Calculated properties

WC run on ordered Hf0.5Zr0.5O2 (I41/a) (remark: doubtful: it includes the strain energy of another functional's geometry) finished: energy relative to the Pc phase = 35.49 meV per atom